First-principles data

At the optB88-vdW//r2SCAN+rVV10 level, HfCl4 adsorbed on a full inhibitor layer of butanethiol (bound by BuSH → C4H9S* + ½ H2; 5.6 per nm²) on clean Cu(110) (supercell area of 1.08 nm²) (remark: not checked against measurements) shows a molecular ΔE_ads (negative for binding) of -0.45 eV.
According to r2SCAN+rVV10, bis(ethylcyclopentadienyl)ruthenium adsorbed on a full inhibitor layer of pyrrole (bound by pyrrole → C4H4N* + ½ H2; 3.9 per nm²) on pristine TiN(100) (supercell area of 1.78 nm²) (remark: not checked against measurements; its electronic state is in doubt) has a molecular ΔE_ads (negative for binding) of -0.70 eV.
At the rev-vdW-DF2//r2SCAN+rVV10 level, a full inhibitor layer of imidazole (bound by imidazole → C3H3N2* + ½ H2) on clean Ru(0001) (A = 1.57 nm², θ = 4.4 molecules nm⁻²) (remark: r2SCAN+rVV10 missed its lab check on layers' densities and losses; this form may be reached only by further steps) shows a mean per-molecule reaction energy (ΔE) of -1.01 eV.
According to transition-state theory on HSE06-D3(BJ)//r2SCAN+rVV10, the reaction O-H* + MoO2Cl2 → O-MoO2Cl* + HCl at a full inhibitor layer of trimethoxy(phenyl)silane (bound by SiPh(OMe)3 + H* → SiC8H11O2* + CH4O; 1.8 per nm²) on amorphous Al2O3 with 7.2 OH per nm² (1.11 nm² cell, gas at 10 Pa) (remark: not checked against measurements; one patch of a glass that a learned potential made; the slab has a lower form; with estimated vibrations) has a log10 of the net rate per site in s⁻¹ at 250 °C, for this reaction in the absence of competing ones of -1.4, a log10 of the net rate per site in s⁻¹ at 400 °C, for this reaction in the absence of competing ones of -1.4 and a log10 of the net rate per site in s⁻¹ at 550 °C, for this reaction in the absence of competing ones of -1.3.